DFT results

With HSE06, we obtain for tetragonal Fe4NiPt4 (space group I4/mmm, No. 139) (at 8 GPa) a volume of 13 Å³/atom.